Computed values

Hf8N4Ti3Zr in C2/m by r²SCAN -> density 10.79 g/cm³, mean distance to the nearest neighbour 2.147 Å, lattice constant a 10.64 Å, lattice constant b 9.648 Å, lattice constant c 5.319 Å, β of the conventional cell 104.5 °
AlMg2Pd5 in Pbam, (100)-oriented surface, t_film = 8.1 Å by HISS (remark: doubtful: it includes the strain energy of another functional's geometry) -> surface energy 1.53 J/m²
Ir5Ru in Cmmm, (100)-oriented surface, t_film = 3.8 Å by r2SCAN+SOC -> density of states within about 0.2 eV of the Fermi level 1.774 states/eV per atom
BaO3Ti in C2/c by HSE06 -> calculated band gap 5.90 eV [experimental value: BaO3Ti (P4mm): band gap 3.4 eV (bulk)]
C3Nb3Zr in R3m by r²SCAN -> lattice constant a 3.178 Å, lattice constant c 31.23 Å
Ag3AuPd4Pt in Imm2 by EAM (force field) -> volume 15.6 Å³ per atom
Br6Fr2Pd in Fm-3m, (111)-oriented surface, t_film = 6.2 Å by r2SCAN+D3(BJ)+SOC (remark: doubtful: it includes the strain energy of another functional's geometry) -> surface energy 0.14 J/m²
SnTa8 in I4/mmm, (110)-oriented surface, t_film = 20.8 Å by r2SCAN+SOC -> work function 4.94 eV
Ge9Ru8Si3 in P1 by PBEsol (remark: doubtful: the cells may differ in a second way, such as a distortion that only some of them made, so their differences needn't come from the stated change) -> hole mass (harmonic mean over directions) 0.275 m_e, energy of mixing from Ru2Ge3 and Ru2Si3 in the P-4c2 structure 8.121 meV/atom
Al7As2Sb5 in P1 by HSE06 -> calculated widest gap near the Fermi level 1.023 eV, calculated gap between filled and empty levels 1.023 eV
AlCo2Fe2 in R-3m by r²SCAN -> lattice constant a 4.004 Å, lattice constant c 12.52 Å, density 7.353 g/cm³, mean distance to the nearest neighbour 2.428 Å, shortest distance between two atoms 2.418 Å
MnFe2Rh9 in P4/mmm, neutral Fe vacancy, 48-atom cell, from the pure elements by PBEsol (remark: not the ground state) -> defect formation energy 2.19 eV
C2N2Ti5V3 in Cm, silicon substituting for carbon (next to 3 Ti and 3 V), sublattice concentration 1/4 by r²SCAN -> density of states within about 0.4 eV of the Fermi level 0.608 states/eV per atom
CdKO2Rb in I4mm, (110)-oriented surface, t_film = 11.3 Å by WC -> electron affinity 1.93 eV
IrP2 in P21/c by r2SCAN+D3(BJ)-ATM -> volume 15.1 Å³ per atom
La2Ni3PtGe4 in C222, Si substituting for Ge (site 1 of 3), 1 in 12 by PET-OMAD-S (machine-learned potential) -> substitution energy -0.22 eV
SeSr3Te2 in P-3m1, neutral selenium vacancy, supercell size: 24 atoms by r2SCAN+rVV10 -> calculated widest gap near the Fermi level 1.430 eV, calculated gap between filled and empty levels 0.398 eV
SrZn2InGa in Imm2, (100) surface, 8.7 Å film by r²SCAN -> work function 3.67 eV
Bi2GeMnS6 in R3, antimony substituting for bismuth (site 1 of 2), sublattice concentration 1/6 by r²SCAN (remark: not the ground state; doubtful) -> net spin moment of the cell 15 μB, largest spin moment on one atom 4.352 μB
CuPd2Sn in P4/mmm, neutral copper vacancy, supercell size: 32 atoms by PBEsol -> density of states within about 0.4 eV of the Fermi level 0.367 states/eV per atom
PtS3SnTe in Cm by HSE06+D3(BJ) -> density of states within about 0.4 eV of the Fermi level 0.083 states/eV per atom
Co2IrPt in R-3m, (11-20)-oriented surface, t_film = 6.6 Å by r²SCAN -> net moment 1.30 μB per atom
B6NbW2 in R-3m by PET-OMAD-S (machine-learned potential) -> shear modulus (Hill average) 160.9 GPa, Young's modulus (Hill average) 406.1 GPa, highest zone-centre vibration of the computed cell 880.9 cm⁻¹, energy of mixing from NbB2 and WB2 in the P6/mmm structure -8.151 meV/atom, Poisson's ratio (Hill average) 0.262, longitudinal speed of sound in a polycrystal 6.736 km/s
Cr3Si in Pm-3n, silver substituting for silicon, sublattice concentration 1/8 by HSE06 -> substitution energy 4.71 eV